{"formula": "(O₂)RhF₆", "sg": "#2", "xc": "r2SCAN+rVV10", "plasma energy ħω_p [eV]": 0.70, "Fermi velocity vF (rms) [×10⁵ m/s]": 1.09, "ρλ [×10⁻¹⁶ Ω m²]": 122, "minimum plasma energy ħω_p [eV]": 0.29, "plasma frequency along the direction where it is highest [eV]": 1.02, "ρλ product along the best axis [×10⁻¹⁶ Ω m²]": 63.3}
{"formula": "Y₃GeN", "sg": "#63", "xc": "DFT-r2SCAN", "plasma energy ħω_p [eV]": 2.77, "Fermi velocity vF (rms) [×10⁵ m/s]": 3.29, "ρλ [×10⁻¹⁶ Ω m²]": 25.0, "minimum plasma energy ħω_p [eV]": 1.01, "plasma frequency along the direction where it is highest [eV]": 4.36, "ρλ product along the best axis [×10⁻¹⁶ Ω m²]": 11.3}
{"formula": "BaIrSi", "sg": "#129", "xc": "r2SCAN+rVV10", "plasma energy ħω_p [eV]": 2.30, "Fermi velocity vF (rms) [×10⁵ m/s]": 3.53, "ρλ [×10⁻¹⁶ Ω m²]": 35.0, "minimum plasma energy ħω_p [eV]": 1.50, "plasma frequency along the direction where it is highest [eV]": 2.60, "ρλ product along the best axis [×10⁻¹⁶ Ω m²]": 28.1}
{"formula": "CaY2Ru", "sg": "P4/mmm", "xc": "DFT-r2SCAN", "plasma energy ħω_p [eV]": 1.12, "Fermi velocity vF (rms) [×10⁵ m/s]": 2.15, "ρλ [×10⁻¹⁶ Ω m²]": 95.8, "minimum plasma energy ħω_p [eV]": 0.92, "plasma frequency along the direction where it is highest [eV]": 1.44, "ρλ product along the best axis [×10⁻¹⁶ Ω m²]": 68.6}
{"formula": "SrCa₂Zn", "sg": "#71", "xc": "DFT-r2SCAN", "plasma energy ħω_p [eV]": 3.20, "Fermi velocity vF (rms) [×10⁵ m/s]": 4.22, "ρλ [×10⁻¹⁶ Ω m²]": 22.7, "minimum plasma energy ħω_p [eV]": 2.96, "plasma frequency along the direction where it is highest [eV]": 3.34, "ρλ product along the best axis [×10⁻¹⁶ Ω m²]": 21.2}
{"formula": "Sr₄Zn₃", "sg": "#166", "xc": "DFT-r2SCAN", "plasma energy ħω_p [eV]": 1.98, "Fermi velocity vF (rms) [×10⁵ m/s]": 2.89, "ρλ [×10⁻¹⁶ Ω m²]": 39.2, "minimum plasma energy ħω_p [eV]": 1.82, "plasma frequency along the direction where it is highest [eV]": 2.06, "ρλ product along the best axis [×10⁻¹⁶ Ω m²]": 36.7}
{"formula": "Ba₄PtN", "sg": "#12", "xc": "r2SCAN+rVV10", "plasma energy ħω_p [eV]": 1.74, "Fermi velocity vF (rms) [×10⁵ m/s]": 3.04, "ρλ [×10⁻¹⁶ Ω m²]": 52.7, "minimum plasma energy ħω_p [eV]": 0.69, "plasma frequency along the direction where it is highest [eV]": 2.75, "ρλ product along the best axis [×10⁻¹⁶ Ω m²]": 22.1}
{"formula": "Ca₃Al", "sg": "#62", "xc": "DFT-r2SCAN", "plasma energy ħω_p [eV]": 1.07, "Fermi velocity vF (rms) [×10⁵ m/s]": 2.30, "ρλ [×10⁻¹⁶ Ω m²]": 106, "minimum plasma energy ħω_p [eV]": 0.68, "plasma frequency along the direction where it is highest [eV]": 1.44, "ρλ product along the best axis [×10⁻¹⁶ Ω m²]": 67.4}
{"formula": "Sm₂Co₇B₃", "sg": "#191", "xc": "DFT-r2SCAN", "plasma energy ħω_p [eV]": 2.10, "Fermi velocity vF (rms) [×10⁵ m/s]": 2.22, "ρλ [×10⁻¹⁶ Ω m²]": 27.9, "minimum plasma energy ħω_p [eV]": 1.96, "plasma frequency along the direction where it is highest [eV]": 2.36, "ρλ product along the best axis [×10⁻¹⁶ Ω m²]": 26.8}
{"formula": "Ba₃Pd", "sg": "#44", "xc": "r2SCAN+rVV10", "plasma energy ħω_p [eV]": 1.23, "Fermi velocity vF (rms) [×10⁵ m/s]": 2.21, "ρλ [×10⁻¹⁶ Ω m²]": 78.1, "minimum plasma energy ħω_p [eV]": 1.06, "plasma frequency along the direction where it is highest [eV]": 1.31, "ρλ product along the best axis [×10⁻¹⁶ Ω m²]": 70.1}
{"formula": "Sc₄RuAg", "sg": "#123", "xc": "DFT-r2SCAN", "plasma energy ħω_p [eV]": 2.92, "Fermi velocity vF (rms) [×10⁵ m/s]": 3.13, "ρλ [×10⁻¹⁶ Ω m²]": 19.9, "minimum plasma energy ħω_p [eV]": 2.27, "plasma frequency along the direction where it is highest [eV]": 3.20, "ρλ product along the best axis [×10⁻¹⁶ Ω m²]": 17.1}
{"formula": "Y2PtS", "sg": "R-3m", "xc": "DFT-r2SCAN", "plasma energy ħω_p [eV]": 2.88, "Fermi velocity vF (rms) [×10⁵ m/s]": 3.64, "ρλ [×10⁻¹⁶ Ω m²]": 23.6, "minimum plasma energy ħω_p [eV]": 1.83, "plasma frequency along the direction where it is highest [eV]": 3.28, "ρλ product along the best axis [×10⁻¹⁶ Ω m²]": 18.7}
{"formula": "Ba₄RhO", "sg": "#10", "xc": "r2SCAN+rVV10", "plasma energy ħω_p [eV]": 1.63, "Fermi velocity vF (rms) [×10⁵ m/s]": 2.99, "ρλ [×10⁻¹⁶ Ω m²]": 59.4, "minimum plasma energy ħω_p [eV]": 1.06, "plasma frequency along the direction where it is highest [eV]": 1.90, "ρλ product along the best axis [×10⁻¹⁶ Ω m²]": 46.3}